gaseous SnF(hmds), name: (bis(trimethylsilyl)amido)fluorotin; G0W0@ωB97X-D3(BJ)//ωB97X-D3(BJ) (remark: not checked against measurements); IE of occupied level 2, numbered from the top with degenerate levels merged: 10.7 eV; IE of occupied level 3, numbered from the top with degenerate levels merged: 11.0 eV; IE of occupied level 4, numbered from the top with degenerate levels merged: 11.6 eV; IE of occupied level 5, numbered from the top with degenerate levels merged: 11.8 eV; IE of occupied level 6, numbered from the top with degenerate levels merged: 12.8 eV; IE of occupied level 7, numbered from the top with degenerate levels merged: 13.0 eV
reaction Ni(CH2CHCH2)(Cp)* → Ni(CH2CCH2)(Cp)* + H* on Si-terminated NiSi2(111) precovered with 15.6 Ni per nm², 1.15 nm² cell; optB88-vdW//rev-vdW-DF2 (remark: the same calculation in rev-vdW-DF2 missed its lab check on clean surfaces' barriers; it binds differently on the clean surface; the clean surface's value is doubtful); TS energy shift, covered minus clean surface, gas-referenced: -0.30 eV
Al at the coincidence interface of Rh(111) with Ti(0001), one solute atom per 1.00 nm², matched at 16:13 surface cells, rotated by 13.9°, Ti strained by 1.6% and 1.6%; RPBE (remark: the same calculation in r2SCAN missed its lab check; an idealized interface, with no sites tried inside the Ti; the conductor would break within itself first); ΔW_sep per solute atom (Rice-Wang), solute on the Rh fracture surface, negative for embrittlement: -0.21 eV
amorphous GaZnO_x (Ga/Zn = 1/1), O atom (neighbours Ga at 1.83 Å (which has 4 O), Zn at 1.91 Å (4 O), Zn at 1.94 Å (3 O); 3.03 Å from the defect) at an O vacancy (charge 0; the missing O was bonded to 1 Ga and 2 Zn; nearest metals Ga at 1.5 Å, Zn at 1.6 Å, Zn at 1.8 Å, Zn at 2.9 Å and Zn at 3.8 Å); r2SCAN with half a core hole (remark: such values missed their lab check; a learned potential made the glass); ΔE_onset (O K-edge XAS, relative to the same atom without the defect): -0.45 eV; defect-induced shift of the same atom's O K-edge absorption centroid: -0.16 eV
isolated slab with 3 metal-atom layers built from bulk ferroelectric Pca21 ZrO₂ in the (001) orientation, polar axis c, 1×2 cell, with 1 × (O²⁻ added on the positive face and O²⁻ taken off on the negative face) per 53 Å² cell; PBEsol on r2SCAN+rVV10 geometries (remark: not checked against measurements; the bare film is only metastable; it may have no barrier to the lower form; only metastable); energy of the modified slab minus that of the bare slab, per pair of charges added to the faces: -2.047 eV
4H-SiC, interstitial Ru atom (Ruᵢ), 4H polytype, charge +1, spin 1/2, about Cs symmetry, nucleus: Si with 4 C at 1.88 Å, 3.76 Å from the atom with the most spin; DD-PBE0 on HSE06 geometries (remark: the isotropic part lacks core polarization); Fermi-contact hyperfine coupling a for silicon-29: -28.5 MHz; A_dip(²⁹Si) (A∥ = A_iso + 2A_dip): -1.92 MHz
Zr diffusion along the coincidence interface of Cu(111) with Ru(0001), matched at 13:12 surface cells, rotated by 16.1°, Ru strained by -2.7% and -2.7%; RPBE (remark: the same calculation in r2SCAN missed its lab check; an idealized interface); substitutional Zr energy relative to the most stable Zr site there: 0.00 eV; relative energy of the substitutional Zr–vacancy pair on Cu sites, referenced to the most stable Zr state there: 0.51 eV
alpha-BeO, interstitial Ta atom (Taᵢ); DD-RSH-CAM (remark: a lower state may be missing; spin-orbit coupling matters here, and is left out; less sure for a partly filled d or f shell; the host's gap may be too wide; this method missed its lab check); (−/0) acceptor level above the valence band: 8.56 eV; (−/0) acceptor level below the conduction band: 3.11 eV
amorphous In-Ga-Zn-O (In:Ga:Zn = 5:1:3), O atom (bonded to 2 In and 1 Ga at 1.81 to 2.24 Å), defect-free, quenched sample 5; r²SCAN (remark: such values missed their lab check; a learned potential made the glass; the sign means little, as η is near 1); ¹⁷O C_Q: -2.70 MHz; electric field gradient asymmetry parameter: 0.94
the reaction SiCl2I* → SiCl2* + I* on Si-terminated HfSi(210) (axes b < c < a); harmonic transition-state theory on optB88-vdW//rev-vdW-DF2 (remark: the same calculation in rev-vdW-DF2 missed its lab check on barriers); log10 kf(200 °C) in s⁻¹: 11.7; log10 kf(300 °C) in s⁻¹: 11.9; log10 kf(400 °C) in s⁻¹: 12.0; log10 of the site-normalized backward rate constant in s⁻¹ at unit coverages, 300 °C: 9.9
hydroxyl-terminated hexagonal La₂O₃(0001) with a surface OH density of 10.0 nm⁻², reaction O-H* + O-La(iPrCp)2* → (O)2La(iPrCp)* + iPrCpH (later ligand exchange; following O-H* + La(iPrCp)3 → O-La(iPrCp)2* + iPrCpH; the grafted La is bonded to one O and two OH of the surface), 1.20 nm² cell; rev-vdW-DF2//r2SCAN+rVV10 (remark: r2SCAN+rVV10 missed its lab check on barriers); barrier height: 0.77 eV; Ea,rev (from adsorbed products): 0.08 eV; effective energy barrier including the desorption step (largest climb from any state to any later state): 1.56 eV
hcp Ru (101̄3)[12̄10] symmetrical tilt grain boundary containing Ni, substituting for Ru, 2.25 solute atoms per nm²; r2SCAN + Landauer transport (remark: this method missed its lab check on pure metals' clean boundaries; may not be converged); added area-specific resistance vs. the undoped boundary: 0.046 fΩ m²; ASR (area-specific resistance): 0.365 fΩ m²; mean probability of electron backscattering at the interface: 39.1 %; Landauer G/A: 1.071 ×10¹⁵ S/m²
the reaction Sc(Me-amd)Cp2* → Sc(CH3NC(CH3)NCH2)Cp2* + H* on Al/Sc-terminated Al3Sc(111) precovered with 2.0 Me-amd per nm², 2.03 nm² cell, Me-amd: N,N'-dimethylacetamidinate; harmonic transition-state theory on rev-vdW-DF2 (remark: this method missed its lab check on clean surfaces' barriers; may be too fast, as any rise to the separated fragments isn't counted); log10 kf(200 °C) in s⁻¹: 1.2; log10 kf(300 °C) in s⁻¹: 3.1; log10 kf(400 °C) in s⁻¹: 4.4; base-10 logarithm of the reaction probability per incident gas molecule at 300 °C, if not blocked by the layer: -8.7
bare Si0.5Ge0.5(100), with buckled dimers (p(2×2)), C atom (bonded to 3 H and N; one of 4 alike) of intact adsorbed SiMe2(NMe2)2, coverage 0.82 per nm²; HSE06 ΔSCF on r2SCAN+rVV10 geometries (remark: its lab check passed, but had no case like this; one random arrangement of the alloy; at best metastable, as a reacted form is lower); C 1s BE (vs. E_vac of the adsorbate-free surface, one-point calibration to experiment): 291.83 eV
transition state (TS) of WF₆(g) + Si(NH₂)(OSiH₃)₃(g) → W(NH₂)F₅(g) + SiF(OSiH₃)₃(g), singlet path, step 1 of 2; second reactant: a molecular model of an amino group on oxide; surface modeled: silicon oxynitride; ωB97X-D3(BJ); r_Si–F (bond formed during the reaction): 1.87 Å; Si-F Mayer bond order (bond formed by the reaction): 0.51
amorphous GaZnO_x (Ga/Zn = 5/1), Ga atom (bonded to 4 O; 3.60 Å from the defect) at interstitial H (charge -1; as a hydroxyl; nearest metals Ga at 2.4 Å, Ga at 2.5 Å, Ga at 2.6 Å, Ga at 2.6 Å and Ga at 2.9 Å); LAK on r2SCAN geometries (remark: such values missed their lab check; a learned potential made the glass; metals trap two of the electrons; includes a lasting rearrangement of the glass); gallium-71 quadrupolar coupling C_Q: 18.4 MHz
vapor-phase conversion of MoH₂(O)Cl₂ and BH₃ into MoH₃(O)Cl and BH₂Cl by exchange of ligands; collision-limit rate theory on PBE0-D3(BJ)//ωB97X-D3(BJ) (remark: not checked against measurements; no saddle was found, and the real rate may be far lower; the pair may lose H2 instead); log10 rate constant (upper bound, cm3 molecule-1 s-1, 100 °C, high-P limit): -9.2; log10 rate constant (upper bound, cm3 molecule-1 s-1, 200 °C, high-P limit): -9.2; log10 rate constant (upper bound, cm3 molecule-1 s-1, 300 °C, high-P limit): -9.1; log10 rate constant (upper bound, cm3 molecule-1 s-1, 400 °C, high-P limit): -9.1
Al2O3 on In-terminated InP(001), added P atom (bonded to 3 O at 1.50 to 1.60 Å and 1 P at 2.16 Å; 0.4 Å into the InP from the interface) at P on In's site (charge +2; 0.4 Å into the InP from the interface) in a stack; r2SCAN ΔSCF on HSE06 geometries (remark: atoms' shifts narrowly missed their lab check; one small model of the interface; includes a wider rearrangement of the stack; atoms move off their sites); shift in the phosphorus 2p core-electron binding energy from its mean inside the pristine InP: 5.23 eV
amorphous GeO2, reaction Ge-O + HCl → Ge-Cl + H-O of one molecule with one Ge-O bond, at one 1.75 Å bond picked as typical, with the attacked Ge bonded to 4 O, and the leaving O to 2 Ge at an angle of 126° to the bond; r2SCAN+rVV10 (remark: a learned potential made the glass); zero-point contribution to the precursor-state energy (referenced to the gas-phase molecule and pristine glass): 0.06 eV; ΔZPE of reaction (vs. free molecule + bare glass): 0.13 eV
InP, Cd–C defect pair (Cd_In–C_P), charge -1, spin 1/2, about C3v symmetry, nucleus: In with 4 P at 2.55 to 2.57 Å, 6.57 Å from the atom with the most spin, mean of 3 alike; r2SCAN on HSE06 geometries (remark: the isotropic part lacks core polarization; in a test radical the isotropic part was over 25% off the all-electron value); ¹¹⁵In isotropic hyperfine constant: 8.74 MHz; anisotropic ¹¹⁵In hyperfine interaction constant b (A∥ = a + 2b): 3.63 MHz
O_i point defect near the interface of a-Al₂O₃ on a-SiO₂, 2.0 Å into the amorphous Al2O3 from interface 1, bonded to 3 Al at charge +2, bonded to 4 Al at charge -2; HSE06 (remark: one site in one model; a metastable level; includes a wider rearrangement of the stack; the defect moves or rebonds away from this site; not converged with the cell's size; this method missed its lab check); (0/-1) charge transition level above the a-SiO₂ VBM: 2.24 eV; separation between the amorphous SiO₂ conduction-band edge and the 0/-1 trap level, EC − Et: 5.23 eV
Sb₂Te₃, primary knock-on antimony atom, tetradymite structure, bonded to 6 Te, 140-atom cell at 0 K, at r2SCAN+rVV10's lattice, kicked about 3° off the line of one of its bonds, away from that neighbour, 3° from pointing at a bonded neighbour, 127° from the c axis, on a line that passes 0.2 Å from the Te atom 3.2 Å ahead; r2SCAN molecular dynamics; maximum kinetic energy of any atom other than the PKA at a recoil energy of 22.6 eV: 16.9 eV; maximum kinetic energy of any atom other than the PKA at a recoil energy of 24.8 eV: 18.8 eV
GaAs, interstitial B atom (Bᵢ), charge -1, no free-carrier scattering, 1e20 defects/cm³; PBEsol (partly with r2SCAN force constants) + T-matrix and Boltzmann transport (remark: the same calculation in r2SCAN missed its lab check on dopants that give free carriers; the defect's scattering is probably a little low; from a small supercell, whose images affect the defect strongly); lattice thermal conductivity at 300 K with defect scattering from force-constant changes only (defect mass neglected): 13.2 W/m-K
ZrSiO4 in I41/amd, F on O's site next to P on Si's site, charge +1, spin 1/2, about Cs symmetry, nucleus: O with 1 P at 1.54 Å and 2 Zr at 2.27 to 2.28 Å, 1.54 Å from the atom with the most spin; HSE06 (remark: this charge is never the stable one); isotropic hyperfine parameter a for ¹⁷O: -57.7 MHz; ¹⁷O dipolar hyperfine coupling T (A∥ = a_iso + 2T): -15.3 MHz; ¹⁷O CQ: -5.25 MHz; asymmetry parameter η: 0.49; net spin within the atom's Voronoi cell: 0.085 electrons; Ns↑ − Ns↓ in the atom's PAW sphere: 0.007 electrons
amorphous In-Ga-Zn-O (In:Ga:Zn = 1:3:2), Ga atom (bonded to 4 O; 3.20 Å from the defect) (the higher in coupling of 2 such) at an O vacancy holding one H (charge +1; as H on metal; the missing O was bonded to 3 Ga; nearest metals Ga at 1.8 Å, Ga at 1.8 Å, Ga at 3.3 Å, Ga at 3.4 Å and Ga at 3.4 Å); HSE06 on r2SCAN geometries (remark: such values missed their lab check; a learned potential made the glass; the sign means little, as η is near 1); gallium-71 quadrupolar coupling C_Q: -18.3 MHz
gas-phase dissociation TiCl(NMe2)2⁺ → TiCl(NMe2) + NMe2⁺ (rearranged); ωB97M-V//ωB97X-D3(BJ) (remark: not checked against measurements); ΔE_diss(0 K): 2.55 eV
W on Cu(100)-supported pseudomorphic bilayer Zn (one adatom); r2SCAN+rVV10 (remark: a lower site may have been missed; probably depends on the cell's size; functionals disagree on its spin; the added element's arrangement is assumed); adatom–Zn bond length (shortest) at the lowest-barrier diffusion transition state: 2.36 Å; zTS − z_top(clean) for the lowest-barrier hop: 1.54 Å; Bader charge at the saddle point of the lowest-barrier hop: 0.10 e; size of the adatom's Hirshfeld spin moment at the activated state of the easiest hop: 2.36 μ_B
amorphous In-Ga-Zn-O (In:Ga:Zn = 3:1:2), Ga atom (bonded to 4 O; 3.95 Å from the defect) at an O vacancy holding two H (charge +2; as one H on metal and a hydroxyl; the missing O was bonded to 1 In and 2 Zn; nearest metals Zn at 1.9 Å, Zn at 2.0 Å, In at 2.1 Å, In at 3.3 Å and Ga at 3.4 Å); r²SCAN (remark: not checked against measurements; a learned potential made the glass; without the cell's charged background, about 0.2 eV higher per unit of positive charge; with the core hole its sign may differ); initial-state Ga 1s binding energy relative to the average for gallium in the defect-free film: 0.21 eV; initial-state chemical shift of the Ga 1s XPS binding energy from the same atom's defect-free value: 0.10 eV
initially clean bixbyite In₂O₃(111) with 20.3 adsorbed H atoms per nm², reaction 1/2 H2(g) → H(surface), 1.78 nm² cell; r2SCAN+rVV10 (remark: not checked against measurements; a rebuilt layer, which a real surface needn't reach; electrons probably enter the slab's conduction band, so it's sensitive to the cell and method); avg. reaction energy, initial coverage 13.5 nm⁻², final coverage as stated: 0.16 eV
thermal ALD of W on W(110) from WH2Cp2, then H2O2, doses: 10 Pa for 2 s then 100 Pa for 10 s, with 5 s purges; a mean-field microkinetic model on RPBE//rev-vdW-DF2 (worse than guessing on published processes) (remark: this model missed its lab check; the precursor already loosens a ligand as it lands; the model has no sink for the precursor's carbon, so any that stays limits growth; saturation is unsure, as dense layers rebuild the surface); T_low of the atomic layer deposition window, scanned from 50 to 400 °C: 325 °C
Al₃Ni₂ in P3̄m1, vacancy-assisted Pd migration, on Al's site, paired with a vacancy of Al, rich limits set by the pure elements or spontaneous vacancies, ignoring other compounds; RPBE on r2SCAN geometries (remark: the same calculation in r2SCAN missed its lab check; diffusion in real samples may be far faster); Q with thermal equilibrium vacancies (Ni-rich limit): 2.57 eV; Q with thermal equilibrium vacancies (Al-rich limit): 3.57 eV
Si₂H₆ adsorbed on the (100) face of CoSi terminated by both cobalt and silicon and already bearing 13.7 silicon adatoms per square nanometer, 1.17 nm² cell; r2SCAN+rVV10//rev-vdW-DF2 (remark: the same calculation in rev-vdW-DF2 missed its lab check on clean surfaces; the slab's lower magnetic state isn't used); binding energy to the surface (negative if bound): -0.39 eV